CsCl-structured NiAl(110) on both sides of 3.4 F atoms per square nanometre (listed from the bottom up, close-packed rows parallel) was studied in DFT (PBEsol) (remark: the same calculation in r2SCAN missed its lab check; an idealized interface; the parted faces rebuild), where its work of separation at the weakest cut equals 3.10 J/m². the (10-13) twin plane in WC-type WC was studied in RPBE (remark: not checked against measurements), where its W_sep equals 5.67 J/m². Within DFT (r2SCAN), the Σ3 (0001) twin boundary in corundum Al2O3 (remark: not checked against measurements) is found to have a W_sep of 3.02 J/m². the Σ29 (520)[001] symmetric tilt grain boundary in rock-salt TiN was studied in DFT (PBEsol) (remark: not checked against measurements), where its W_sep equals 2.24 J/m². the (-311) twin boundary in monoclinic HfO2 was studied in hybrid DFT (HSE06) (remark: not checked against measurements), where its W_sep equals 2.03 J/m². the Ir2Si-terminated MnP-type IrSi(101) / 2.4 O atoms per nm² / Ir2Si-terminated MnP-type IrSi(101) junction (listed from the bottom up, close-packed rows parallel, the two leads aligned) was studied in DFT (r2SCAN) (remark: this method missed its lab check; an idealized interface; the parted faces rebuild), where its work of separation at the weakest cut equals 3.33 J/m². the Σ25 [001](430) symmetrical tilt grain boundary in face-centered cubic aluminum was studied in DFT (PBEsol) (remark: not checked against measurements), where its W_sep equals 1.97 J/m². the Σ9 (221)[1-10] symmetrical tilt grain boundary of face-centred cubic Ir was studied in DFT (PBEsol) (remark: not checked against measurements), where its W_sep equals 4.71 J/m². symmetric [1-100] tilt GB on the (11-23) plane in hcp Re was studied in DFT (PBEsol) (remark: not checked against measurements), where its W_sep equals 6.30 J/m². the hcp Ru(0001) / 12.3 S atoms per nm² / hcp Ru(0001) junction (listed from the bottom up, close-packed rows parallel) was studied in DFT (r2SCAN) (remark: this method missed its lab check; an idealized interface), where its work of separation at the weakest cut equals 0.56 J/m². the (321) twin boundary in rutile TiO2 was studied in DFT (r2SCAN) (remark: not checked against measurements; may depend on the cell's size; a lower structure may exist; the cut leaves faces that lie above the crystal's plain ones; the boundary is a wide layer), where its W_sep equals 1.76 J/m². Within DFT (r2SCAN), the Si-terminated fluorite CoSi2(111)/N/Si-terminated fluorite CoSi2(111) junction with 8.2 N atoms/nm² (listed from the bottom up, close-packed rows parallel, the two leads twinned) (remark: this method missed its lab check; an idealized interface; a lower structure may exist) is found to have a work of separation at the weakest cut of 2.12 J/m². Σ3 (44-5)/(-2-27)[1-10] ATGB in fcc Cu was studied in RPBE (remark: not checked against measurements), where its W_sep equals 2.00 J/m². the (111)[1-10] symmetric tilt grain boundary in rutile SnO2 was studied in DFT (PBEsol) (remark: not checked against measurements), where its W_sep equals 2.81 J/m². Within RPBE, the (30-35) twin boundary in TaN of WC structure type (remark: not checked against measurements; a lower structure may exist) is found to have a W_sep of 3.59 J/m². Within DFT (PBEsol), the Σ37 (610)[001] symmetric tilt grain boundary in fcc Ag (remark: not checked against measurements) is found to have a W_sep of 1.73 J/m². the Σ27 (552)[1-10] symmetric tilt grain boundary in fcc Rh was studied in DFT (r2SCAN) (remark: not checked against measurements), where its W_sep equals 3.81 J/m². the Σ9 (221)[1-10] symmetric tilt grain boundary in rock-salt ZrN was studied in DFT (PBEsol) (remark: not checked against measurements), where its W_sep equals 3.34 J/m². Within DFT (PBEsol), symmetric [1-100] tilt GB on the (22-41) plane in hcp Hf (remark: not checked against measurements; the work of separation may be too high; may not be converged; may depend on the cell's size) is found to have a W_sep of 3.54 J/m². Within DFT (r2SCAN), the W/F/W sandwich with bcc (110) leads and an F coverage of 12.3 atoms/nm² (listed from the bottom up, close-packed rows parallel) (remark: this method missed its lab check; an idealized interface; the parted faces rebuild) is found to have a work of separation at the weakest cut of 1.56 J/m². the Σ11 (332)[1-10] symmetric tilt grain boundary in rock-salt TaC was studied in RPBE (remark: not checked against measurements; a lower structure may exist), where its W_sep equals 4.45 J/m². the Σ15 (5-12)[11-2] symmetric tilt grain boundary in fcc Au was studied in DFT (PBEsol) (remark: not checked against measurements), where its W_sep equals 1.93 J/m². the Σ33(714)[11-2] symmetric tilt GB in bcc Nb was studied in RPBE (remark: not checked against measurements), where its W_sep equals 3.04 J/m². the interface between two B20 CoSi(001) slabs with 2.6 interfacial O atoms per nm² (listed from the bottom up, close-packed rows parallel) was studied in RPBE (remark: the same calculation in r2SCAN missed its lab check; an idealized interface; the parted faces rebuild), where its work of separation at the weakest cut equals 2.43 J/m². Within RPBE, the Σ37 (610)[001] symmetric tilt grain boundary in CsCl-type RuAl (remark: not checked against measurements) is found to have a W_sep of 3.51 J/m². Within DFT (PBEsol), the Σ3 (11-1)/(-1-15) asymmetric tilt boundary with a [1-10] tilt axis in diamond-structured Ge (remark: not checked against measurements; may not be converged; may depend on the cell's size) is found to have a W_sep of 1.75 J/m². the D022 Al3Nb(112) / 7.3 Cl atoms per nm² / D022 Al3Nb(112) junction (listed from the bottom up, close-packed rows parallel, the two leads twinned) was studied in RPBE (remark: the same calculation in r2SCAN missed its lab check; an idealized interface; a small or negative work is unsure), where its work of separation at the weakest cut equals 0.04 J/m². Within DFT (r2SCAN), symmetric [1-100] tilt GB on the (11-21) plane in hcp Os (remark: not checked against measurements) is found to have a W_sep of 7.20 J/m². the Σ19 (32-50)[0001] symmetric tilt grain boundary in hcp Zr was studied in DFT (PBEsol) (remark: not checked against measurements; a lower structure may exist; the work of separation may be too high; may not be converged; may depend on the cell's size), where its W_sep equals 3.35 J/m². Within RPBE, the hcp Ru(0001) / 7.3 Cl atoms per nm² / CsCl-type NiAl(110) junction (listed from the bottom up, matched at 13:7 surface cells, strained by up to 1.1%, close-packed rows parallel) (remark: the same calculation in r2SCAN missed its lab check; an idealized interface; the parted faces rebuild; a lower structure may exist) is found to have a work of separation at the weakest cut of 0.51 J/m². the Σ13 (431)[-111] symmetric tilt grain boundary in CsCl-type IrAl was studied in DFT (PBEsol) (remark: not checked against measurements), where its W_sep equals 3.32 J/m². the Σ3 (55-7)/(-1-13)[1-10] asymmetric tilt grain boundary in diamond-cubic Si was studied in hybrid DFT (HSE06) (remark: not checked against measurements; a lower structure may exist; may not be converged; the boundary was relaxed in a higher electronic state), where its W_sep equals 2.52 J/m².